Calculated properties

transition-state theory on RPBE//r²SCAN+rVV10 run on clean Si(001)-2×1 apart from a top layer of Ge, reaction SnH2* → SnH* + H* (decomposition of an adsorbed fragment; the group's H moves to a surface Ge atom that is bonded to its site) bridging neighbouring atoms of two dimers in one row (Ge and Ge), calculated in a cell of 2.36 square nanometers (remark: r2SCAN+rVV10 missed its lab check on barriers; the reference surface relaxed to a lower form) finished: log₁₀(k/s⁻¹) for barrier crossing at 400 °C = 9.0, log₁₀(k/s⁻¹) for barrier crossing at 600 °C = 9.8, log₁₀(k/s⁻¹) for barrier crossing at 800 °C = 10.4, log₁₀(k/s⁻¹) for barrier crossing at 1000 °C = 10.7
HSE06 hybrid DFT run on Si dangling bond (backed by three O) with added SH near the interface of nitrided SiO2 on Si(001), d_int = 5.9 Å (in a-SiO2, from interface #1) (remark: one site in one model) finished: net spin moment, q = 0 = 0.00 μB
binary-encounter-Bethe (BEB) theory on Hartree-Fock orbitals with an ωB97M-V threshold run on gaseous SiEt(OMe)3, name: ethyltrimethoxysilane (remark: this method missed its lab check) finished: total electron ionization (EI) cross-section maximum = 20.3 Å²
r2SCAN meta-GGA run on amorphous oxide of Ga and Zn in the atomic ratio 5:1, Ga atom (bonded to 4 O; 2.94 Å from the defect) at an O vacancy with one H 2.4 Å away (charge -1; as H on metal; the missing O was bonded to 2 Ga and 1 Zn; the metals nearest to the vacant site are Ga at 1.5 Å, Zn at 1.7 Å, Ga at 2.1 Å, Ga at 2.6 Å and Ga at 2.9 Å) (remark: not checked against measurements; a learned potential made the glass; metals trap two of the electrons; without the cell's charged background, about 0.2 eV higher per unit of positive charge; with the core hole its sign may differ) finished: initial-state Ga 1s core-level shift (CLS) from the mean Ga binding energy in the defect-free film = -0.07 eV, change in the atom's initial-state Ga 1s binding energy on introducing the defect = -0.05 eV
PBE0-D3(BJ) on r²SCAN+rVV10 geometries run on a-SiC:H with 42 at.% H (modeled as Si40C44H60), reaction Si-H + HBr → Si-Br + H2 of one molecule with one Si-H bond, one representative scissile bond of 1.49 Å, first coordination shells: 2 H and 2 C around the attacked Si, 1 Si around the leaving H (remark: the same calculation in r2SCAN+rVV10 missed its lab check on reaction energies; the glass is a bond-switching model) finished: final-state energy relative to the free reactant molecule and pristine glass (by-product in the gas phase, negative if exoergic) = -0.21 eV
HSE06 hybrid DFT run on bixbyite indium oxide [Ia-3, no. 206], N_O, charge +2, spin 1/2, about C1 symmetry, nucleus: N with 1 O at 1.39 Å and 3 In at 2.29 to 2.32 Å, part of the defect and with the most spin finished: PAW-sphere p spin population of the atom = 0.435 electrons
r2SCAN meta-GGA run on β-gallium oxide, (Be_Ga + Mg_Ga) complex, most stable geometry for each charge state (remark: not checked against measurements) finished: (-/0) thermodynamic transition level above the valence band edge = 0.22 eV, pressure coefficient of the energy separation from the VBM up to the (0/-1) level = -21 meV/GPa, pressure coefficient of the energy separation from the (0/-1) level up to the CBM = 66 meV/GPa
HSE06 ΔSCF on r²SCAN+rVV10 geometries run on bare β-Si3N4 (0001) surface, surface Si atom (bonded to 3 N, and to Cl of the adsorbate; 0.3 Å below the adsorbate-free surface's top heavy atom; Si-N 1.70 to 1.76 Å, Si-adsorbate Cl 2.08 Å; one of 2 alike) beside intact adsorbed Si2Cl6, surface coverage 0.67 nm⁻² (remark: its lab check passed, but had no case like this; the surface is metastable, as it has a lower form; partly dissociated, with a bond stretched by over 18%; at best metastable, as a reacted form is lower) finished: Si 2p3/2 core-level binding energy (CLBE, from the surface's pre-adsorption vacuum level, aligned to one measured peak) = 107.89 eV, Si 2p3/2 chemical shift referenced to the substrate's own Si 2p3/2 line = 1.08 eV